First-principles data

PBEsol run on HfNiSi(110) (F-43m, cubic), 6.1 Å thick film finished: vacuum work function = 4.16 eV
PBEsol run on W2AlN (P63/mmc), (10-10) surface, 4.9 Å film finished: vacuum work function = 4.36 eV
PBEsol run on lanthanum dihydride, (111) film, roughly 10 Å in thickness, outermost H sites occupied by Br finished: vacuum work function = 4.26 eV
PBEsol run on MnFe3(11-20) (P-6m2, hexagonal), 6.1 Å thick film (remark: doubtful) finished: vacuum work function = 4.55 eV
PBEsol run on CoNiAl2(001) (P21, monoclinic), 13.7 Å thick film finished: vacuum work function = 4.52 eV
PBEsol run on nickel diphosphide, (001) film, roughly 14 Å in thickness, outermost P sites occupied by S finished: vacuum work function = 5.11 eV
optB86b-vdW run on In, (001) film, about 7 Å thick, with Fe for the outermost In finished: vacuum work function = 4.43 eV
PBEsol run on NiFe (Pmma), (001) surface, 12.9 Å film finished: vacuum work function = 4.62 eV
PBE run on manganese selenide(001) (Fm-3m, cubic), 10.5 Å thick film (remark: not the ground state) finished: vacuum work function = 4.04 eV
LDA run on iron monoboride(001) (Cmcm, orthorhombic), 8.9 Å thick film finished: vacuum work function = 5.37 eV; vs measured: FeB (Pnma): work function 3.6 eV
PBEsol run on C38-type manganese aluminum germanide(100), 9.6 Å thick film finished: vacuum work function = 4.64 eV
vdW-DF-cx run on TaW(010) (Cmmm, orthorhombic), 13.9 Å thick film finished: vacuum work function = 4.45 eV